HSE06 hybrid DFT run on interstitial O in a stack of monoclinic HfO2(010) between Mo(110) electrodes with 5.6 more O per nm², sheet concentration of 9.4×10¹³ cm⁻² in monoclinic-phase HfO2, located 10.1 Å from the electrode's outer atomic plane at interface 1 (remark: one site in one model; the defect moves or rebonds away from this site) finished: charge state at the electrode Fermi level = -2 e, number of electrons donated to the metal gate by the defect, Bader partitioning = -0.83, length of the shortest bond formed by the O atom, with Hf = 2.03 Å, Bader charge of the O atom = -1.35 e
HSE06 ΔSCF on r2SCAN+rVV10 geometries run on clean monoclinic HfO2(-111) surface, F atom (bonded to Hf of the surface; F-surface Hf 1.96 Å) of reacted NF3 (split into NO (with O from the slab, with no bond to the surface) and 3 × F (on Hf)), adsorbed at an areal density of 0.76/nm² (remark: its lab check passed, but had no case like this; other products may be lower) finished: F 1s BE (vs. E_vac of the adsorbate-free surface, one-point calibration to experiment) = 689.18 eV
transition-state theory on rev-vdW-DF2//r2SCAN+rVV10 run on TiN(111), with a full layer of O in the places of the next N, and H on one O in three, acetic acid adsorbed, 0.93 nm² cell (remark: not checked against measurements) finished: Arrhenius activation energy of molecular desorption at 250 °C = 0.82 eV, log10(k_des/s⁻¹) for molecular desorption at 150 °C = 7.5, log10(k_des/s⁻¹) for molecular desorption at 250 °C = 9.4, log10(k_des/s⁻¹) for molecular desorption at 350 °C = 10.6, log10(k_des/s⁻¹) for molecular desorption at 450 °C = 11.5
rev-vdW-DF2 run on an adatom of C on free-standing monolayer 2H-WS2 (remark: the same atoms are lower as another defect; such values missed their lab check) finished: (2+/1+) CTL above the VBM = -0.67 eV, (2+/1+) CTL below the CBM = 2.54 eV, CTL (+2/+1) w.r.t. vacuum = -6.60 eV, (1+/0) CTL above the VBM = 0.91 eV, (1+/0) CTL below the CBM = 0.96 eV, CTL (+1/0) w.r.t. vacuum = -5.02 eV
scalar-relativistic r2SCAN run on As + Br system (two neutral atoms in free space), classical trajectories on the repulsive branch of the lowest potential curve found, at the stated c.m. energy (remark: not checked against measurements) finished: transport cross-section σtr at E = 100 eV = 4.23 Å², transport cross-section σtr at E = 300 eV = 2.57 Å², transport cross-section σtr at E = 1000 eV = 1.41 Å², transport cross-section σtr at E = 3000 eV = 0.737 Å²
RPBE//rev-vdW-DF2 run on cubic PtAl2(210) surface (space group Fm-3m), outer planes as cut: Al2/Pt/Al2/Pt at depths of 0.0/0.7/1.3/2.0 Å (remark: not checked against measurements) finished: workfunction = 4.17 eV
r2SCAN on r2SCAN+rVV10 geometries run on freestanding HfO2 membrane with (101) faces and 6 cation layers, derived from the tetragonal P42/nmc polymorph, hkl for a 3.6 × 3.6 × 5.2 Å cell, adsorbate-free, 1 Hf → Ba substitution + 1 O vacancy per 45 Å² cell, Ba in cation layer 1 from the surface (remark: not checked against measurements; the doped film is only metastable) finished: solution energy (taking up rock-salt BaO and giving off monoclinic HfO2) = -2.047 eV per Ba, vacuum-level offset of the doped film minus that of the undoped film (dopant-side face relative to the opposite face) = -1.28 eV
LAK with a full core hole on r2SCAN geometries run on a-InGaZnO (In:Ga:Zn = 10:1:1), O atom (neighbours In at 2.09 Å (which has 5 O), In at 2.13 Å (4 O), Zn at 2.17 Å (4 O), In at 2.39 Å (5 O); 1.39 Å from the defect) at an O vacancy (charge +2; the missing O was bonded to 4 In; nearest metals In at 2.1 Å, In at 2.4 Å, In at 2.6 Å, In at 2.6 Å and Zn at 3.4 Å) (remark: such values missed their lab check; a learned potential made the glass) finished: chemical shift of the O K absorption edge onset vs. the same atom with the defect absent = -0.07 eV, O K-edge XANES centroid shift (same atom, with defect minus without) = -0.89 eV
GGA-PBEsol run on Co (space group P63/mmc), free-standing 0.99 nm thick (0001) film, 5 atomic layers (remark: a lower magnetic state may have been missed) finished: maximum atomic magnetic moment = 1.69 Bohr magnetons, min. on-site moment μ_min (negative if antiparallel to μ_max) = 1.55 Bohr magnetons, sum of local magnetic moments per 5-atom cell = 8.13 Bohr magnetons
r2SCAN meta-GGA run on 2H-WSe2 (space group P63/mmc), Se vacancy (VSe), 2H phase, at the experimental lattice parameters, q = 0 (remark: such values missed their lab check, which had only other elements) finished: mean initial-state W 4f binding energy shift of 3 atoms at 2.5 Å from the defect centre, relative to the pristine crystal = 0.04 eV, mean initial-state Se 3d binding energy shift of 6 atoms at 3.2 Å from the defect centre, relative to the pristine crystal = 0.00 eV, initial-state Se 3d core-level binding energy shift relative to the pristine crystal for an atom 3.5 Å from the defect center = -0.10 eV, mean initial-state Se 3d binding energy shift of 3 atoms at 3.7 Å from the defect centre, relative to the pristine crystal = -0.02 eV, mean initial-state W 4f binding energy shift of 3 atoms at 4.1 Å from the defect centre, relative to the pristine crystal = 0.04 eV, mean initial-state Se 3d binding energy shift of 6 atoms at 4.7 Å from the defect centre, relative to the pristine crystal = 0.09 eV
transition-state theory on rev-vdW-DF2//r2SCAN+rVV10 run on clean ruthenium (0001) surface, reaction Me* → CH2* + H* (ligand's decomposition on a metal; following CH4 → Me* + H), 1.01 nm² surface cell finished: log10 of the rate constant in s⁻¹ at 100 °C = 8.5, log10 of the rate constant in s⁻¹ at 200 °C = 9.4, log10 of the rate constant in s⁻¹ at 300 °C = 10.0, log10 of the rate constant in s⁻¹ at 400 °C = 10.4
transition-state theory on optB88-vdW//r2SCAN+rVV10 run on hydrogen-terminated silicon (110) surface with one H atom on each topmost Si, reaction SiH3Me → SiH2Me* + H* (opening one of the surface's Si-Si bonds; SiH3Me = methylsilane), 1.25 nm² surface unit cell, gas-phase pressure of 10 Pa (remark: r2SCAN+rVV10 missed its lab check on sticking probabilities; with estimated vibrations) finished: log10 of the forward rate constant from the adsorbed state (s⁻¹) at 250 °C = -13.2